Calculations on CoLa2NiO6 (#148) with r2SCAN+U yield a highest phonon frequency of 644 cm-1, a highest longitudinal phonon frequency at gamma of 644 cm-1, a mean phonon frequency of 314 cm-1, a Debye temperature of the mean phonon frequency of 602 K, a widest phonon gap of 0 cm-1 and a zero point energy of 58.3 meV/atom. With r2SCAN+rVV10, we obtain for AlGaSe4Sr (#125) a theoretical band gap of 2.26 eV. With DFT-r2SCAN, we obtain for Hg3Zr (#221) a phonon-limited resistivity at 300 K of 39.0 μΩ cm. Calculations on N2STe2Y4 (#12) (at a temperature of 300 K) with DFT-r2SCAN yield a median free path (heat carriers) of 25 nm, a median speed (heat carriers) of 2.3 km/s and a median lifetime (heat carriers) of 11 ps.